Calculated properties

r²SCAN run on GaTe (gallium telluride), atomically thin sheet, ε_biax = -0.75% in plane finished: EA = 3.7 eV
LDA run on PtMoSe3Te, atomically thin sheet (remark: doubtful) finished: EA = 5.4 eV
LDA run on GeSe (germanium selenide), atomically thin sheet, ε_biax = +1% in plane finished: EA = 3.6 eV
HSE06 run on WSe2 (tungsten diselenide), atomically thin sheet finished: EA = 3.5 eV
SCAN run on In3GaTe2Se2, sheet, +1% uniaxial strain in its plane, at right angles to a shortest lattice vector (remark: doubtful) finished: EA = 4.3 eV
LDA run on ZrSn2S6, atomically thin sheet finished: EA = 6.0 eV
revPBE run on PtSe2 (platinum diselenide), atomically thin sheet, ε_biax = +4.8% in plane finished: EA = 4.6 eV
optB86b-vdW run on GeSb2Se4, atomically thin sheet (remark: doubtful) finished: EA = 4.9 eV
HSE06 run on As, sheet finished: EA = 3.6 eV
HSE03 run on Mo2SeS3, atomically thin sheet (remark: doubtful) finished: EA = 3.7 eV
HSE06@PBE run on PbBr2, sheet finished: EA = 3.9 eV
PBE run on SnBiSbSe4, atomically thin sheet (remark: doubtful) finished: EA = 5.0 eV
HSE06@PBE run on HfSe2, sheet, +0.8% biaxial strain in its plane finished: EA = 4.6 eV
WC run on InGaS2, atomically thin sheet (remark: doubtful) finished: EA = 4.7 eV
PBE run on WSSe, atomically thin sheet finished: EA = 3.7 eV
HSE06@PBE run on InGaSSe, atomically thin sheet, ε_biax = -1% in plane finished: EA = 4.1 eV
r²SCAN+rVV10 run on GeSSe, atomically thin sheet (remark: doubtful) finished: EA = 5.6 eV
r²SCAN+rVV10 run on HfZrS4, atomically thin sheet, ε_biax = +3% in plane finished: EA = 5.1 eV
rVV10 run on BaSn3O4, sheet (remark: doubtful) finished: EA = 3.7 eV
PBEsol run on In3GaS4, atomically thin sheet, ε_biax = +0.5% in plane (remark: doubtful) finished: EA = 4.6 eV
PBEsol run on WMoS4, atomically thin sheet, ε_biax = +0.5% in plane finished: EA = 4.2 eV
PBEsol+U run on CrSBr (chromium sulfide bromide), atomically thin sheet, uniaxial strain of +2.4% in the sheet plane, transverse to the shortest primitive vector finished: EA = 6.1 eV
PBEsol run on Hf3TiSSe7, atomically thin sheet finished: EA = 5.3 eV
HSE06 run on Hf3S4Se2, atomically thin sheet finished: EA = 4.8 eV